Computed values

Al(iPr-amd)I adsorbed on Al-terminated θ-CuAl2(001), iPr-amd: N,N'-diisopropylacetamidinate / rev-vdW-DF2 / Δφ on adsorption at 1.83 nm² per adsorbate -0.05 eV / highest harmonic vibrational frequency of the adsorbate 3059 cm⁻¹
cyclo[C(CH2)CHCHCHCH] adsorbed on Al/Sc-terminated Al3Sc(111) precovered with 12.1 N per nm², 1.16 nm² cell / rev-vdW-DF2 (remark: the surface itself rearranges; the layer rearranges into a lower form than its reference; the layer has a lower arrangement that the search missed; may include a further rebuilding of the surface) / work function change upon adsorption, ΔΦ 0.17 eV / highest harmonic vibrational frequency of the adsorbate 3128 cm⁻¹